Co5Al4Si [P4/mmm]
functional: r²SCAN
Im ε_inter at ħω = 0.5 eV: 45
Im ε_inter at ħω = 0.75 eV: 24
Im ε_inter at ħω = 1 eV: 17
Im ε_inter at ħω = 1.25 eV: 16
Im ε_inter at ħω = 1.5 eV: 14
Im ε_inter at ħω = 2 eV: 14

TaNb2B4 [Immm, No. 71]
functional: r²SCAN
Im ε_inter at ħω = 3 eV: 16
Im ε_inter at ħω = 5 eV: 12

Ti8C2N [C2/m]
functional: r²SCAN
Im ε_inter at ħω = 3 eV: 13
Im ε_inter at ħω = 5 eV: 7.6

Sr2PdGa10 [I4/mmm, No. 139]
functional: r²SCAN
Im ε_inter at ħω = 0.5 eV: 58
Im ε_inter at ħω = 0.75 eV: 46
Im ε_inter at ħω = 1 eV: 36
Im ε_inter at ħω = 1.25 eV: 27
Im ε_inter at ħω = 1.5 eV: 19
Im ε_inter at ħω = 2 eV: 22

Ba2In [I4/mmm, No. 139]
functional: r²SCAN
Im ε_inter at ħω = 0.5 eV: 54
Im ε_inter at ħω = 0.75 eV: 37
Im ε_inter at ħω = 1 eV: 24
Im ε_inter at ħω = 1.25 eV: 20
Im ε_inter at ħω = 1.5 eV: 13
Im ε_inter at ħω = 2 eV: 9.6

bcc Fe [Im-3m, No. 229]
functional: r²SCAN
Im ε_inter at ħω = 0.5 eV: 3.3
Im ε_inter at ħω = 0.75 eV: 6.4
Im ε_inter at ħω = 1 eV: 9.9
Im ε_inter at ħω = 1.25 eV: 12
Im ε_inter at ħω = 1.5 eV: 16
Im ε_inter at ħω = 2 eV: 17

HfTaMnRu [P4mm, No. 99]
functional: r²SCAN
Im ε_inter at ħω = 0.5 eV: 49
Im ε_inter at ħω = 0.75 eV: 18
Im ε_inter at ħω = 1 eV: 17
Im ε_inter at ħω = 1.25 eV: 18
Im ε_inter at ħω = 1.5 eV: 19
Im ε_inter at ħω = 2 eV: 27

AcPtAl2Ge [I4mm, No. 107]
functional: r²SCAN
Im ε_inter at ħω = 0.5 eV: 26
Im ε_inter at ħω = 0.75 eV: 38
Im ε_inter at ħω = 1 eV: 32
Im ε_inter at ħω = 1.25 eV: 30
Im ε_inter at ħω = 1.5 eV: 20
Im ε_inter at ħω = 2 eV: 22

Y2NiIrGa4 [Amm2]
functional: r²SCAN
Im ε_inter at ħω = 0.5 eV: 58
Im ε_inter at ħω = 0.75 eV: 29
Im ε_inter at ħω = 1 eV: 25
Im ε_inter at ħω = 1.25 eV: 21
Im ε_inter at ħω = 1.5 eV: 24
Im ε_inter at ħω = 2 eV: 21

MoPd5Pt2 [Pbam, No. 55]
functional: r²SCAN
Im ε_inter at ħω = 3 eV: 16
Im ε_inter at ħω = 5 eV: 5.0

TiRh4 [I4/m]
functional: r²SCAN
Im ε_inter at ħω = 0.5 eV: 126
Im ε_inter at ħω = 0.75 eV: 109
Im ε_inter at ħω = 1 eV: 95
Im ε_inter at ħω = 1.25 eV: 75
Im ε_inter at ħω = 1.5 eV: 72
Im ε_inter at ħω = 2 eV: 44

PdBiSb [P2_1/m, No. 11]
functional: r2SCAN+rVV10
Im ε_inter at ħω = 0.5 eV: 63
Im ε_inter at ħω = 0.75 eV: 43
Im ε_inter at ħω = 1 eV: 41
Im ε_inter at ħω = 1.25 eV: 36
Im ε_inter at ħω = 1.5 eV: 30
Im ε_inter at ħω = 2 eV: 24

BaCu3S3 [R-3]
functional: r²SCAN
Im ε_inter at ħω = 3 eV: 4.4
Im ε_inter at ħω = 5 eV: 4.9

YNi3Si [P4mm, No. 99]
functional: r²SCAN
Im ε_inter at ħω = 0.5 eV: 68
Im ε_inter at ħω = 0.75 eV: 62
Im ε_inter at ħω = 1 eV: 44
Im ε_inter at ħω = 1.25 eV: 32
Im ε_inter at ħω = 1.5 eV: 25
Im ε_inter at ħω = 2 eV: 19

Sc2MgP2 [P4/mbm, No. 127]
functional: r²SCAN
Im ε_inter at ħω = 3 eV: 11
Im ε_inter at ħω = 5 eV: 11

Co2Pd [Fd-3m]
functional: r²SCAN
Im ε_inter at ħω = 3 eV: 18
Im ε_inter at ħω = 5 eV: 5.4

Y2Mg3Ru2 [C2/m, No. 12]
functional: r²SCAN
Im ε_inter at ħω = 0.5 eV: 48
Im ε_inter at ħω = 0.75 eV: 49
Im ε_inter at ħω = 1 eV: 41
Im ε_inter at ħω = 1.25 eV: 33
Im ε_inter at ħω = 1.5 eV: 27
Im ε_inter at ħω = 2 eV: 20

CaLaPt2Zn4 [Amm2, No. 38]
functional: r²SCAN
Im ε_inter at ħω = 3 eV: 10
Im ε_inter at ħω = 5 eV: 5.1

Hf2TiN [Immm, No. 71]
functional: r²SCAN
Im ε_inter at ħω = 0.5 eV: 18
Im ε_inter at ħω = 0.75 eV: 21
Im ε_inter at ħω = 1 eV: 25
Im ε_inter at ħω = 1.25 eV: 28
Im ε_inter at ħω = 1.5 eV: 27
Im ε_inter at ħω = 2 eV: 23

Ca4Ni2Ga3 [C2/m]
functional: r²SCAN
Im ε_inter at ħω = 3 eV: 7.7
Im ε_inter at ħω = 5 eV: 4.2

Ca3Bi4 [Cmcm, No. 63]
functional: r2SCAN+rVV10
Im ε_inter at ħω = 0.5 eV: 32
Im ε_inter at ħω = 0.75 eV: 16
Im ε_inter at ħω = 1 eV: 18
Im ε_inter at ħω = 1.25 eV: 25
Im ε_inter at ħω = 1.5 eV: 24
Im ε_inter at ħω = 2 eV: 19

CeReH9 [P6_3/mmc, No. 194]
functional: r²SCAN
Im ε_inter at ħω = 0.5 eV: 5.8
Im ε_inter at ħω = 0.75 eV: 12
Im ε_inter at ħω = 1 eV: 5.3
Im ε_inter at ħω = 1.25 eV: 5.3
Im ε_inter at ħω = 1.5 eV: 3.6
Im ε_inter at ħω = 2 eV: 1.3

Ag3Zn2Ga [Cmcm, No. 63]
functional: r²SCAN
Im ε_inter at ħω = 0.5 eV: 123
Im ε_inter at ħω = 0.75 eV: 91
Im ε_inter at ħω = 1 eV: 57
Im ε_inter at ħω = 1.25 eV: 52
Im ε_inter at ħω = 1.5 eV: 36
Im ε_inter at ħω = 2 eV: 20

Ba3AgAu2 [Cmmm, No. 65]
functional: r²SCAN
Im ε_inter at ħω = 3 eV: 5.2
Im ε_inter at ħω = 5 eV: 4.9

BaMgCu2 [P6_3/mmc, No. 194]
functional: r²SCAN
Im ε_inter at ħω = 3 eV: 6.3
Im ε_inter at ħω = 5 eV: 3.1

La2Ir4InGa3 [P-4m2, No. 115]
functional: r²SCAN
Im ε_inter at ħω = 0.5 eV: 47
Im ε_inter at ħω = 0.75 eV: 42
Im ε_inter at ħω = 1 eV: 24
Im ε_inter at ħω = 1.25 eV: 25
Im ε_inter at ħω = 1.5 eV: 29
Im ε_inter at ħω = 2 eV: 23

CaLa2Pt [Cmcm, No. 63]
functional: r²SCAN
Im ε_inter at ħω = 3 eV: 5.5
Im ε_inter at ħω = 5 eV: 6.5

YIr2B2 [Fddd, No. 70]
functional: r²SCAN
Im ε_inter at ħω = 3 eV: 12
Im ε_inter at ħω = 5 eV: 8.1

ZrPdAuGa [F-43m, No. 216]
functional: r²SCAN
Im ε_inter at ħω = 3 eV: 11
Im ε_inter at ħω = 5 eV: 14

LaNiGe2 [Cmmm, No. 65]
functional: r²SCAN
Im ε_inter at ħω = 0.5 eV: 45
Im ε_inter at ħω = 0.75 eV: 34
Im ε_inter at ħω = 1 eV: 29
Im ε_inter at ħω = 1.25 eV: 23
Im ε_inter at ħω = 1.5 eV: 20
Im ε_inter at ħω = 2 eV: 17

Ti2VNi [P4/mmm, No. 123]
functional: r²SCAN
Im ε_inter at ħω = 3 eV: 21
Im ε_inter at ħω = 5 eV: 8.9

ZrPtZn3 [P2_1/m, No. 11]
functional: r²SCAN
Im ε_inter at ħω = 0.5 eV: 67
Im ε_inter at ħω = 0.75 eV: 43
Im ε_inter at ħω = 1 eV: 28
Im ε_inter at ħω = 1.25 eV: 24
Im ε_inter at ħω = 1.5 eV: 21
Im ε_inter at ħω = 2 eV: 19